Calculated properties

## CaI2 on PtSSe
r2SCAN+rVV10 results
binding energy: 10.1 meV/Å²
spacing: 3.71 Å
interface dipole: -0.104 eV

## vertical CdBr$_{2}$/HfNI heterostructure of monolayers
r2SCAN+rVV10 results
binding energy: 11.9 meV/Å²
spacing: 3.66 Å
interface dipole: -0.00763 eV

## Cu2WS4 on PtSe2
r2SCAN+rVV10 results
binding energy: 13.6 meV/Å²
spacing: 3.28 Å
interface dipole: 0.0159 eV

## vertical WSi$_{2}$N$_{4}$/SnSe$_{2}$ heterostructure of monolayers
r2SCAN+rVV10 results
remark: unreliable, as it has next to no gap
binding energy: 16.1 meV/Å²
spacing: 3.42 Å
interface dipole: -0.133 eV